{"formula": "clausthalite (PbSe)", "case": "S_Se defect, 1 in 16", "xc": "PBEsol", "substitutional energy [eV]": 0.03}
{"formula": "CaPd₂Si₂", "sg": "I4/mmm, no. 139", "case": "Ge_Si defect, 1 in 10", "xc": "r2SCAN", "substitutional energy [eV]": 0.18}
{"formula": "stishovite (SiO2)", "sg": "P42/mnm", "case": "F substituting for O, 1 in 16", "xc": "PBE", "remark": "doubtful: it includes the strain energy of another functional's geometry", "substitutional energy [eV]": 4.24}
{"formula": "CdI2-type HfS₂", "case": "Lu_Hf defect, under +3% of biaxial strain in the (0001) plane, 1 in 9", "xc": "LDA", "remark": "doubtful: it includes the strain energy of another functional's geometry", "substitutional energy [eV]": 0.05}